When the (331) surface plane of HeLu2Hf2O7 (space group Fd-3m) is calculated with r2SCAN meta-GGA (remark: may be polar), the surface energy is 1.06 J/m².
We ran HSE06 hybrid DFT on AlTaO4 (space group P2/c) and found that its calculated band gap is 5.29 eV.
When the (001) surface plane of BaAl2Si2 (space group Pnma) is calculated with the study of adsorption in HSE06 (starting from r2SCAN's structures) (remark: at this coverage), the adsorption energy of H by HSE06 is -0.608 eV, the adsorption energy of CO by HSE06 is -0.36 eV and the adsorption energy of H less that of CO by HSE06 is -0.25 eV.
When the (100) surface plane of SrSi7N10 (space group Pc) is calculated with band alignment in G0W0 (on r2SCAN's bands) (remark: from the mean of two faces 0.5 eV apart), the ionisation energy by G0W0 at the most stable face is 6.77 eV and the electron affinity by G0W0 at the most stable face is 0.73 eV.
When ThGaGe (space group I41md) (non-spin-polarized) is calculated with r2SCAN meta-GGA, the shear modulus is 35.5 GPa and the Young's modulus is 93.7 GPa.
When Cd2Sn2Sb3P (space group C2) is calculated with the study of doping limits (r2SCAN+rVV10, against HSE06's band edges), the n-type doping limit below the conduction-band bottom is -0.36 eV and the p-type doping limit above the valence-band top is -0.13 eV.
We ran r2SCAN+U on LiNi3O4 (space group C2/m) and found that its net magnetic moment is 0.12 μB per atom.
We ran r2SCAN meta-GGA on the (112) surface plane of Zn8GaSi7Sb16 (space group I-4) and found that its surface energy is 0.68 J/m².